DFT results

According to r2SCAN+U, Cs2CeFe2O6 (R-3m, #166) has a total magnetic moment per atom of 0.00 μ_B/atom. At the r²SCAN level, CaY5 (Amm2, #38) shows a total magnetic moment per atom of 0.00 μ_B/atom. According to r²SCAN, EuRh3C (Pm-3m, #221) has a total magnetic moment per atom of 0.00 μ_B/atom. At the r²SCAN level, Sr3CuPtO6 (C2/c, #15) shows a total magnetic moment per atom of 0.00 μ_B/atom.